First-principles data

With r²SCAN, we obtain for the magnesium cadmium selenide MgCdSe₂ in Amm2 (+0.5% (100) biaxial strain) a volume of 29.0 Å³/atom.

Calculations on BaMg2LaCu in P4/mmm with SevenNet-l3i5 (machine-learned potential) (remark: without LO-TO splitting) yield a highest zone-center phonon frequency of 287 cm-1.

Calculations on CO₂ in Cmce with r²SCAN (remark: doubtful: it includes the strain energy of another functional's geometry) yield an energy relative to the R-3c structure of -1.71 meV/atom.

With PBEsol, we obtain for PbCd3S3Se in R3m a mean electron effective mass of 0.25 m_e.